crystal; symmetry; case; method; calculated bandgap [eV]
B3N2P; I-4m2; under 12 GPa; HSE06; 2.29